Calculations on Pt incorporated on the Ga sublattice (PtGa) in cubic gallium phosphide (charge +1, spin 1, about Cs symmetry, nucleus: P with 4 Ga at 2.36 to 2.37 Å, 5.93 Å from the atom with the most spin, mean of 3 alike) with HSE06 hybrid DFT (remark: the ground state is unsure; the isotropic part lacks core polarization) yield an isotropic ³¹P hyperfine coupling constant of 20.3 MHz and a dipolar ³¹P hyperfine coupling T (A∥ = A_iso + 2T) of 4.73 MHz.